Compound, Case, Theory, Remark, Result
amorphous SiO2 with 4.1 OH per nm², "reaction O-H* + SiMe3(NMe2) → O-SiMe3* + HNMe2 (SiMe3(NMe2) = (dimethylamino)trimethylsilane), 1.45 nm² cell", r²SCAN+rVV10, this method missed its lab check on barriers; one patch of a glass that a learned potential made; the saddle may be that of another motion; the slab has a lower form, activation barrier from the adsorbed state 0.54 eV; transition-state energy relative to the separated reactants -0.54 eV
"Si(100)-(2×1), with one H on each dimer atom", "etch step (*Si)SiF3 + HF(g) + NH3(g) → *SiH + NH3(g) + SiF4(g) (HF breaking the last Si-Si back bond, with NH3 as the proton's relay; once the site has reacted with 2 HF), 1.18 nm² cell", HSE06-D3(BJ)//r²SCAN+rVV10, r2SCAN+rVV10 missed its lab check on barriers; a higher saddle may lie on the way, ΔE‡ from an intermediate 0.49 eV; transition-state energy relative to the separated reactants -0.33 eV; ETS − E_products(ads) 1.45 eV; overall barrier including desorption (largest rise from any state to a later one) 0.57 eV